Calculated properties

* α-selenium dioxide: r2SCAN+rVV10 inter-chain binding energy per unit length 356 meV/Å, interchain binding energy without dispersion correction 267 meV/Å
* demicheleite-(Cl) (bismuth sulfochloride) (No. 62): r2SCAN+rVV10 inter-chain binding energy per unit length 330 meV/Å, interchain binding energy without dispersion correction 182 meV/Å
* monoclinic B3O4Cl (No. 4): r2SCAN+rVV10 inter-chain binding energy per unit length 121 meV/Å, interchain binding energy without dispersion correction 53 meV/Å